Computed values

Within PET-OMat-S (machine-learned potential), BeCN2 (space group I-4m2) (+2% uniaxial strain along [001]) is found to have an average volume per atom of 10 Å³ per atom.
Cu2AuZn3 (space group P4/mmm) (on the lattice of Pt2AuZn3) was studied in DFT-PBEsol, where its mean nearest-neighbour distance equals 2.652 angstrom and its Cu-site bond length averaged over the 12 nearest neighbours equals 2.690 angstrom.
Within DFT-HSE06, Cs3AgMoWO8 (space group P3m1) (on the lattice of Cs3NaMoWO8) (remark: without LO-TO splitting) is found to have a top zone-centre optical mode of 961 1/cm.
Y4O (space group Pm-3m, #221) was studied in BEEF-vdW, where its highest Γ-point phonon frequency of the simulation cell equals 248.9 1/cm and its Poisson's ratio (Voigt–Reuss–Hill average) equals 0.347.
Zn2Al (space group I4/mmm, #139) was studied in DFT-r2SCAN, where its lowest zone-center optical phonon frequency (negative if imaginary) equals 109.2 1/cm.
Within MACE-MPA-0 (machine-learned potential), YMn2Cu (space group R3m) (remark: without LO-TO splitting) is found to have a top zone-centre optical mode of 218 1/cm.
RhB (space group I4_1md, #109) was studied in rev-vdW-DF2, where its near-Fermi-level density of states (DOS, window half-width ≈ 0.2 eV) equals 0.354 states/eV per atom and its average Fermi velocity equals 3.118 10⁵ m/s.
LiTiIrSn (space group F-43m) was studied in mBEEF, where its theoretical band gap equals 1.2 eV.
VMoN (space group P31m, #157) (on the lattice of TiMoN) was studied in HISS, where its theoretical band gap equals 0.0 eV.
Cu (+5.4% shear strain between [001] and [110]) was studied in SCAN+rVV10, where its near-Fermi-level density of states (DOS, window half-width ≈ 0.2 eV) equals 0.281 states/eV per atom, its average Fermi velocity equals 11.46 10⁵ m/s, its ħω_p (directional average) equals 9.400 eV, its mean ρ0 × λ over crystal directions equals 6.430 10⁻¹⁶ Ω m² and its shearing stress (τ) equals 6.060 GPa. As measured, unstrained Cu (Fm-3m) has a plasma energy of 8.4 eV (300 K, infrared Drude fit).
Ac2YTl3Te6 (space group C2/m) (+1% biaxial strain in the (010) plane) was studied in DFT-r2SCAN, where its average volume per atom equals 39 Å³ per atom.
K4SSe (space group R-3m, #166) was studied in DFT-PBEsol, where its highest Γ-point phonon frequency of the simulation cell equals 182.5 1/cm.
W2O2I7Br (space group P1, #1) was studied in r2SCAN+rVV10, where its formation enthalpy equals -1.0 eV/atom.
Within EAM (force field), Au2Al3 (space group P-3m1, #164) is found to have a C11 of 53.15 GPa, a C12 of 94.34 GPa, a C13 of 61.31 GPa, a C33 of 144.2 GPa and a C44 of -4.58 GPa.
Within HSE12+SOC, ZrTiC (space group P-62m, #189) is found to have a near-Fermi-level density of states (DOS, window half-width ≈ 0.2 eV) of 0.286 states/eV per atom.
Within DFT-PBEsol, Mg6InAl (space group P4/mmm, #123) (remark: doubtful: the k-mesh, or the interpolation on it, may be too coarse) is found to have a near-Fermi-level density of states (DOS, window half-width ≈ 0.2 eV) of 0.395 states/eV per atom.